* tetragonal Au₄Pd₄Ba₃ in I-42m, no. 121, neutral Au-on-Pd antisite, periodic cell with 33 atoms: DFT (PBEsol) (remark: doubtful: the average over energy may be far from the value at the Fermi level itself, and can even change the other way) density of states within about 0.4 eV of the Fermi level 0.234 states/eV per atom
* HfTaB4 in P6/mmm, V substituting for Hf, 1 in 4: r2SCAN meta-GGA density of states within about 0.4 eV of the Fermi level 0.249 states/eV per atom, spin polarisation near the Fermi level 12.58 %